First-principles data

formula & symmetry & case & experimental value & functional & remark & calculated band gap E$_{g}$ [eV] \\
\hline
ZrIr6Al & P4/mmm & +1% uniaxial strain along [001] & - & HSE & - & 0.00 \\
orthorhombic CuAgGa$_{4}$As$_{2}$Te$_{4}$ & C222, No. 21 & pressurized to 4 GPa & - & HSE & - & 1.01 \\
orthorhombic ZrS$_{3}$ & Cmcm, No. 63 & +1.5% [001] uniaxial strain, lateral dimensions fixed & unstrained ZrS3 (ZrSe3 type, P21/m): optical gap = 2.2 eV (optical absorption) & EV93 & - & 1.39 \\
rhombohedral Mg$_{2}$Hg$_{3}$Zn$_{2}$Te$_{7}$ & R3m, No. 160 & -2.25% isotropic strain within the (10-10) plane & - & HSE & - & 0.91 \\
NbSnS2Se2 & P-3m1 & - & - & r2SCAN+D3(BJ) & - & 0.00 \\
orthorhombic MgAgHg$_{2}$Te$_{4}$ & Ama2, No. 40 & - & - & HSE & - & 0.00 \\
rhombohedral DyAgCu$_{3}$Au & R3m, No. 160 & - & - & GGA-PBEsol & - & 0.00 \\
tetragonal Cs$_{4}$CrSe$_{4}$ & I-42m, No. 121 & - & - & MS2 & - & 1.52 \\
BaCrSe3 & Pm-3m & - & - & HSE & not the ground state & 0.00 \\
rhombohedral In$_{2}$Al$_{5}$As$_{4}$P$_{3}$ & R3m, No. 160 & pressurized to 1 GPa & - & MS1 & - & 1.07 \\
trigonal Co$_{2}$AgCuAl$_{6}$ & P3m1, No. 156 & pressurized to 6 GPa & - & HSE & - & 0.00 \\
W3Mo3Pt2 & P-4m2 & -1.2% biaxial strain in the (001) plane & - & r²SCAN & - & 0.00 \\
tetragonal LaNiGa$_{3}$ & I4mm, No. 107 & - & - & mBEEF & - & 0.00 \\
RuTiTaO6 & P42nm & -1% biaxial strain in the (001) plane & - & r²SCAN & - & 0.17 \\
rhombohedral LaY$_{3}$Hf$_{4}$O$_{14}$ & R-3m, No. 166 & -0.5% isotropic strain within the (0001) plane & - & HSE & - & 5.22 \\
trigonal RbKNaSb & P-3m1, No. 164 & - & - & HSE & - & 0.87 \\
monoclinic C$_{6}$H$_{12}$ & P2$_{1}$/c, No. 14 & - & - & LDA & - & 6.13 \\
Ge3Si & P21/m & +2% biaxial strain in the (001) plane & - & GFN1-xTB (tight binding) & - & 0.00 \\
tetragonal LaNbS$_{4}$ & I4$_{1}$/a, No. 88 & - & - & HSE & - & 2.13 \\
Zr2MnIr2NiAl2 & P-4m2 & - & - & HSE & - & 0.00 \\
rhombohedral B$_{2}$AsBi & R3m, No. 160 & - & - & HSE & - & 0.74 \\
Pd2TeSeO6 & Cm & - & - & LDA & - & 0.74 \\
tetragonal ordered Hf$_{0.5}$Zr$_{0.5}$SiO$_{4}$ & P-42m, No. 111 & - & - & LDA (VWN) & - & 2.33 \\
monoclinic ordered Hg$_{0.8}$Cd$_{0.2}$Se$_{0.1}$S$_{0.5}$Te$_{0.4}$ & Cm, No. 8 & same cell size and shape as Pb$_{8}$Cd$_{2}$SeS$_{5}$Te$_{4}$ & - & HISS & - & 0.00 \\